DFT results

At the r2SCAN level, orthorhombic NiTbGe₃ (space group Cmmm) shows a formation energy of -0.62 eV per atom.